Computed values

With r²SCAN, we obtain for MnSr2OS3 in P21 a largest atomic moment of 4.07 μB, a magnetisation of 0.00 T and a lead of parallel spins over the best other order of -64.8 meV per magnetic atom. Calculations on HfPtTeSe6 in P1 with r²SCAN+rVV10 yield a calculated band gap of 0.41 eV. Calculations on NbMg in P4/nmm with r²SCAN yield a formation energy of 0.07 eV/atom. Calculations on Hg2CaO3 in C2/m with r²SCAN yield a volume of 17.3 Å³/atom.